First-principles data

crystalline germanium (Fd-3m) with 6.8×10²⁰ cm⁻³ of beryllium impurities occupying 1.56% of the lattice sites, periodic array of neutral dopants, at the undoped r2SCAN lattice, no spin-orbit coupling, conduction band edge taken at L; TASK on r²SCAN geometries (remark: not checked against measurements); number of free holes per dopant 2
crystalline germanium (Fd-3m) with 6.8×10²⁰ cm⁻³ of magnesium impurities occupying 1.56% of the lattice sites, periodic array of neutral dopants, at the undoped r2SCAN lattice, no spin-orbit coupling, conduction band edge taken at L; LAK on r²SCAN geometries (remark: not checked against measurements); number of free holes per dopant 2
InSb (F-43m) with Cd replacing 1.56% of the In atoms (2.3×10²⁰ cm⁻³), periodic array of neutral dopants, at the undoped r2SCAN+rVV10 lattice, no spin-orbit coupling; TASK on r²SCAN geometries (remark: not checked against measurements); number of free holes per dopant 1
CdTe (F-43m) with N on 3.12% of the Te sites (4.5×10²⁰ cm⁻³), periodic array of neutral dopants, at the undoped r2SCAN+rVV10 lattice, no spin-orbit coupling; r²SCAN (remark: not checked against measurements); number of free holes per dopant 1
γ-InSe (R3m) with P on 3.12% of the Se sites (5.3×10²⁰ cm⁻³), bulk layered crystal, periodic array of neutral dopants, site beside 3 In (in its layer's lower half, along z), at the undoped r2SCAN+rVV10 lattice, site symmetry 3m, no spin-orbit coupling; r²SCAN on r²SCAN+rVV10 geometries (remark: not checked against measurements; another form is close in energy, and other methods may prefer it); number of free holes per dopant 1
CdTe (F-43m) with As on 1.56% of the Te sites (2.3×10²⁰ cm⁻³), periodic array of neutral dopants, at the undoped r2SCAN+rVV10 lattice, no spin-orbit coupling; r²SCAN (remark: not checked against measurements); number of free holes per dopant 1
GaSb (F-43m) with Hg replacing 3.12% of the Ga atoms (5.5×10²⁰ cm⁻³), periodic array of neutral dopants, at the undoped r2SCAN+rVV10 lattice, no spin-orbit coupling; LAK on r²SCAN geometries (remark: not checked against measurements); number of free holes per dopant 1